First-principles data

Crystal & Space group & Case & Functional & Remark & Result \\
\hline
Ge2 La1 Ni1 & Pnma & - & DFT-PBEsol & - & formation energy -0.79 eV per atom \\
As1 Sc4 Te3 & I4/mmm & phosphorus at the tellurium position (P(Te)) (site 1 of 2), 1 in 12 & hybrid DFT (HSE06) & - & substitution energy -0.75 eV \\
Ga3P2As & Pmn21 & - & hybrid DFT (HSE06) & - & calculated max. energy gap near E_F 2.021 eV; calculated energy gap between occupied and unoccupied states 2.021 eV \\
Cu5 Sb1 (010) & C2/m & 5.6 Å film & SevenNet-0 (machine-learned potential) & - & γ_surf 1.00 J m⁻² \\
Mg1 P2 Zn2 & - & (11-20) slab, about 8 Å thick (on the ordered crystal's own axes) & DFT-PBEsol & - & electron affinity (EA) 3.74 eV \\
Mg3H4Si2O9 & P31m & sheet, 1 layer & SevenNet-l3i5+D3(BJ) (machine-learned potential) & - & energy of cleavage 0.56 J m⁻² \\
Ca1 Cu3 O12 Sn4 & Im-3 & sulfur at the oxygen position (S(O)), 1 in 24 & DFT (r2SCAN) & - & net spin magnetisation per cell 6 Bohr magnetons; highest spin moment of any atom 0.680 Bohr magnetons \\
S4 V1 W1 & P-3m1 & scandium at the vanadium position (Sc(V)), 1 in 6 & MS-PBEl & doubtful: it includes the strain energy of another functional's geometry & substitution energy -0.14 eV \\
Cs2 Ge1 I4 (100) & I4/mmm & 5.8 Å film & DFT (LDA) & - & electron affinity (EA) 3.28 eV \\
Ba2 Cu1 Ir1 & R3m & gold at the copper position (Au(Cu)), 1 in 7 & r²SCAN+SOC & - & DOS within ~0.4 eV of E_F 0.656 states/eV per atom \\
Ge2 P4 Ru1 Sn2 & P1 & - & DFT-PBEsol & - & hole eff. mass (directional harmonic avg.) 1.281 m_e; enthalpy of mixing ΔH_mix from the P1 end members Ge4RuP4 and Sn4RuP4 33.44 meV atom⁻¹ \\
Mo1 Nb6 Ru1 (100) & I4/mmm & 4.5 Å film & hybrid DFT (HSE06) & - & workfunction 4.35 eV \\